DFT results

r2SCAN gives the 108 O atoms in a-InGaO (In:Ga = 1:2) (defect-free, quenched sample 6) (remark: such values missed their lab check; a learned potential made the glass) a mean size of the quadrupole coupling C_Q of ¹⁷O (over all) of 4.66 MHz, a mean size of the quadrupole coupling C_Q of ¹⁷O (over the 84 bonded to 3 metals) of 5.12 MHz and a mean size of the quadrupole coupling C_Q of ¹⁷O (over the 22 bonded to 4 metals) of 2.78 MHz.